Simulation summary

Q: What does TASK give for a Ga vacancy near the interface of Al2SiO5 on GaN(0001) (6.1 Å into the GaN from interface 1, the Ga face, (0001), of GaN against Al2SiO5, at a site bonded to 4 N) (remark: one site in one model; a broken-symmetry spin state; the same calculation in HSE06 missed its lab check)?
A: The effective correlation energy U (charge 0) is 0.84 eV.

Task: estimate the TASK result for V_Ga near the interface of pseudomorphic Al0.25Ga0.75N on GaN(0001) (3.6 Å into the GaN from interface 1 (Ga-face (0001) GaN against Al0.25Ga0.75N), site bonded to 4 N) (remark: one site in one model; the same calculation in HSE06 missed its lab check).
Answer: effective correlation energy U (charge -1) 0.42 eV and effective correlation energy U (charge -2) 0.43 eV

Task: estimate the HSE06 result for interstitial O near the interface of Al2O3 on 4H-SiC(0001) (0.4 Å into the amorphous Al2O3 from interface 2, the C face, (000-1), of 4H-SiC against Al2O3, bonded to 1 C + 2 Si at charge +2, bonded to 1 Al + 1 C at charge -2) (remark: one site in one model; includes a wider rearrangement of the stack; involves a charge that breaks a bond of the interface's own; not converged with the cell's size; this method missed its lab check).
Answer: effective correlation energy U (charge 0) 2.02 eV and effective correlation energy U (charge -1) -1.10 eV

Task: estimate the TASK result for V_As near the interface of coherently strained Al0.25Ga0.75As on GaAs(001) (6.4 Å into the GaAs from interface 1, site bonded to 4 Ga) (remark: one site in one model; the same calculation in HSE06 missed its lab check).
Answer: effective correlation energy U (charge +2) -0.33 eV, effective correlation energy U (charge +1) 1.06 eV and effective correlation energy U (charge 0) -0.10 eV

Q: What does r2SCAN give for interstitial H near the interface of amorphous Al2O3 on β-Ga2O3(-201) (0.2 Å into the β-Ga2O3 from interface 1, bonded to 1 O at charge +1, bonded to 3 Al at charge -1) (remark: one site in one model; the same calculation in HSE06 missed its lab check)?
A: The effective correlation energy U (charge 0) is -2.87 eV.

Q: What does HISS give for a vacant N site near the interface of Si3N4 on both polar faces of Al0.25Ga0.75N (1.5 Å inside a-Si3N4, from interface 1, the metal face (0001) of Al0.25Ga0.75N against Si3N4, site with 1 Ga + 2 Si neighbours) (remark: one site in one model; the defect moves or rebonds away from this site; not converged with the cell's size; the same calculation in HSE06 missed its lab check)?
A: The effective correlation energy U (charge 0) is -0.56 eV.

Q: What does HISS give for a Si vacancy near the interface of Al2O3 on Si(001) (0.2 Å into the Si from interface 1, the upper (001) face of Si against Al2O3, at a site bonded to 2 O + 2 Si) (remark: one site in one model; includes a wider rearrangement of the stack; the carrier is trapped on other atoms nearby; its rebonding leaves an atom further out short of a bond; not converged with the cell's size; the same calculation in HSE06 missed its lab check)?
A: The effective correlation energy U (charge -1) is -0.23 eV.

Q: What does TASK give for an interstitial H defect in the near-interface region of a HfO2/SiO2/Si0.75Ge0.25(001) stack with the Si0.75Ge0.25 strained to match Si (1.4 Å into the amorphous SiO2 from interface 4, the lower (001) face of Si0.75Ge0.25 against SiO2, bonded to 1 Si at charge +1, bonded to 1 Si at charge -1) (remark: one site in one model; its rebonding leaves an atom further out short of a bond; the same calculation in HSE06 missed its lab check)?
A: The effective correlation energy U (charge 0) is 0.58 eV.

Task: estimate the HISS result for a silicon vacancy near the interface of HfO2/SiO2 on the (110) surface of Si (6.5 Å into the Si from interface 4, the lower (110) face of Si against SiO2, at a site bonded to 4 Si) (remark: one site in one model; a nearby site is lower; a lower state of another sort isn't counted; the same calculation in HSE06 missed its lab check).
Answer: effective correlation energy U (charge +1) 0.44 eV, effective correlation energy U (charge 0) 0.54 eV and effective correlation energy U (charge -1) 0.34 eV

Q: What does HSE06 give for interstitial O in amorphous In-Ga-Zn oxide (In:Ga:Zn = 3:1:2) (at a site where it rests at charge 0 as a peroxide ion, with O bonded to Zn at 1.93 Å, In at 2.44 Å, and O bonded to In at 2.27 Å, In at 2.31 Å, In at 2.32 Å) (remark: a learned potential made the glass; not checked against measurements, and a related check on crystals missed; a single hole may be bound too weakly; one site in one model; includes a lasting rearrangement of the glass; a lower form of another sort isn't counted)?
A: The effective correlation energy U is -0.97 eV.

Q: What does TASK give for interstitial hydrogen near the interface between Si3N4 and Si(111) (depth 4.1 Å in Si (interface 2), bonded to 2 Si in charge state +1 and to 1 Si in charge state -1) (remark: one site in one model; its depth differs with its charge; the same calculation in HSE06 missed its lab check)?
A: The effective correlation energy U (charge 0) is 0.21 eV.

Q: What does HSE06 give for a near-interface H interstitial at Al2O3 on In0.5Ga0.5As(110) (0.1 Å into the amorphous Al2O3 from interface 2, the lower (110) face of In0.5Ga0.5As against Al2O3, bonded to 1 As at charge +1, bonded to 1 As at charge -1) (remark: one site in one model; not converged with the cell's size; this method missed its lab check)?
A: The effective correlation energy U (charge 0) is -2.00 eV.

Q: What does TASK give for extra O atom at an interstitial site near the SiO2/Si3N4 interface (z = 3.0 Å into a-SiO2 (z = 0 at interface 1), nearest bonded atoms 2 Si at q = 0 and 2 Si at q = -2) (remark: one site in one model; the defect moves or rebonds away from this site; not converged with the cell's size; its depth differs with its charge; the same calculation in HSE06 missed its lab check)?
A: The effective correlation energy U (charge -1) is 0.06 eV.

Task: estimate the HISS result for In_As near the HfO2/In-terminated InAs(001) interface (1.1 Å into the InAs from interface 2, the lower cation-terminated (001) face of InAs against HfO2, at a site bonded to 4 In) (remark: one site in one model; includes a wider rearrangement of the stack; not converged with the cell's size; its depth differs with its charge; the same calculation in HSE06 missed its lab check).
Answer: effective correlation energy U (charge +2) 0.44 eV and effective correlation energy U (charge +1) -0.16 eV

Q: What does HISS give for a germanium vacancy close to the Ge(001)/HfO2 interface (on the Ge side, 1.8 Å from interface 1 (HfO2 on the top (001) face of Ge), site with 4 Ge nearest neighbors) (remark: one site in one model; the defect moves or rebonds away from this site; includes a wider rearrangement of the stack; not converged with the cell's size; the same calculation in HSE06 missed its lab check)?
A: The effective correlation energy U (charge +2) is 1.14 eV and the effective correlation energy U (charge +1) is 0.98 eV.

Q: What does HISS give for interstitial O near the interface of SiO2 on the polar faces of Al0.25Ga0.75N (2.4 Å into the Al0.25Ga0.75N from interface 2, the N face, (000-1), of Al0.25Ga0.75N against SiO2, bonded to 2 Al + 2 Ga at charge +2, bonded to 2 Al + 1 Ga at charge -2) (remark: one site in one model; includes a wider rearrangement of the stack; not converged with the cell's size; an unsure charge correction; the same calculation in HSE06 missed its lab check)?
A: The effective correlation energy U (charge -1) is -0.98 eV.

Q: What does r2SCAN give for interstitial carbon near the interface between Si4O5N2 and Si(001) (0.7 Å into the Si from interface 2, bonded to 1 H + 3 Si at charge +2, bonded to 3 Si at charge -2) (remark: one site in one model; includes a wider rearrangement of the stack; its rebonding leaves an atom further out short of a bond; not converged with the cell's size; the same calculation in HSE06 missed its lab check)?
A: The effective correlation energy U (charge -1) is 0.17 eV.

Task: estimate the HSE06 result for interstitially incorporated H close to where the SiO2 film meets the 4H-SiC(1-100) substrate (z = 1.8 Å into a-SiO2 (z = 0 at interface 2), nearest bonded atoms 1 O at q = +1 and 1 O at q = -1) (remark: one site in one model; involves a charge that breaks a bond of the interface's own; the H stays a proton, with its electrons on the stack's own atoms; this method missed its lab check).
Answer: effective correlation energy U (charge 0) 0.57 eV

Task: estimate the TASK result for V_O defect in the interface region of GeO2 on Ge(110) (z = 5.2 Å into a-GeO2 (z = 0 at interface 1), bonding neighbors: 2 Ge) (remark: one site in one model; the same calculation in HSE06 missed its lab check).
Answer: effective correlation energy U (charge +1) -1.25 eV

Task: estimate the TASK result for a Si vacancy near the interface of SiO2 on Si0.75Ge0.25(110) strained to Si (8.5 Å into the Si0.75Ge0.25 from interface 2, at a site bonded to 1 Ge + 3 Si) (remark: one site in one model; a nearby site is lower; a lower state of another sort isn't counted; the same calculation in HSE06 missed its lab check).
Answer: effective correlation energy U (charge 0) 0.90 eV and effective correlation energy U (charge -1) 0.35 eV

Q: What does HISS give for an O vacancy near the interface of orthorhombic HfO2(100) on amorphous SiO2 (4.5 Å into the orthorhombic HfO2 from interface 2, at a site bonded to 3 Hf) (remark: one site in one model; the same calculation in HSE06 missed its lab check)?
A: The effective correlation energy U (charge +1) is 0.56 eV, the effective correlation energy U (charge 0) is 1.40 eV and the effective correlation energy U (charge -1) is 0.02 eV.

Q: What does TASK give for V_P near the interface of pseudomorphic In0.5Ga0.5P on GaAs(001) (3.5 angstroms inside the In0.5Ga0.5P from interface 1, at a site with 2 Ga and 2 In bonds) (remark: one site in one model; the same calculation in HSE06 missed its lab check)?
A: The effective correlation energy U (charge 0) is 0.11 eV.

Task: estimate the r2SCAN result for substitutional N_Si near the interface of SiO2 with an Si(001) substrate (1.4 Å into the Si from interface 2, at a site bonded to 4 Si) (remark: one site in one model; the same calculation in HSE06 missed its lab check).
Answer: effective correlation energy U (charge 0) 0.77 eV

Task: estimate the HISS result for interstitial H near the interface of amorphous Al2O3 on amorphous Si3N4 (4.6 Å into the amorphous Al2O3 from interface 1, bonded to 1 O at charge +1, bonded to 1 Al at charge -1) (remark: one site in one model; the H stays a proton, with its electrons on the stack's own atoms; its depth differs with its charge; the same calculation in HSE06 missed its lab check).
Answer: effective correlation energy U (charge 0) -3.08 eV